Task: estimate the r2SCAN result for Hf impurity in orthorhombic TiSi2 (Fddd) (rich limits set by the pure elements or spontaneous vacancies, ignoring other compounds) (remark: this method missed its lab check; this route is in doubt).
Answer: equilibrium activation energy Q for diffusion via Ti vacancies in the Ti-rich limit, measured from its lowest-energy site 8.09 eV and activation energy for Ti-vacancy-mediated diffusion at equilibrium under Si-rich conditions, referenced to the most stable site 6.50 eV

Q: What does r2SCAN give for Au impurity in hexagonal Ti5Si3 (P63/mcm) (rich limits set by the pure elements or spontaneous vacancies, ignoring other compounds) (remark: this method missed its lab check)?
A: The equilibrium activation energy Q for diffusion via Ti vacancies in the Ti-rich limit, measured from its lowest-energy site is 7.35 eV and the activation energy for Ti-vacancy-mediated diffusion at equilibrium under Si-rich conditions, referenced to the most stable site is 4.02 eV.

Task: estimate the PBEsol on r2SCAN geometries result for dissolved Li in TiN (Fm-3m) (rich limits set by the pure elements or spontaneous vacancies, ignoring other compounds) (remark: the same calculation in r2SCAN missed its lab check).
Answer: equilibrium activation energy Q for diffusion via Ti vacancies in the Ti-rich limit, measured from its lowest-energy site 6.04 eV and activation energy for Ti-vacancy-mediated diffusion at equilibrium under N-rich conditions, referenced to the most stable site 3.50 eV

Task: estimate the PBEsol on r2SCAN geometries result for Al impurity in tetragonal Ti2N (P42/mnm) (rich limits set by the pure elements or spontaneous vacancies, ignoring other compounds) (remark: the same calculation in r2SCAN missed its lab check).
Answer: equilibrium activation energy Q for diffusion via Ti vacancies in the Ti-rich limit, measured from its lowest-energy site 6.20 eV and activation energy for Ti-vacancy-mediated diffusion at equilibrium under N-rich conditions, referenced to the most stable site 3.99 eV

Q: What does RPBE on r2SCAN geometries give for dissolved W in TiC (Fm-3m) (rich limits set by the pure elements or spontaneous vacancies, ignoring other compounds) (remark: the same calculation in r2SCAN missed its lab check; this route is in doubt)?
A: The equilibrium activation energy Q for diffusion via Ti vacancies in the Ti-rich limit, measured from its lowest-energy site is 9.53 eV and the activation energy for Ti-vacancy-mediated diffusion at equilibrium under C-rich conditions, referenced to the most stable site is 9.03 eV.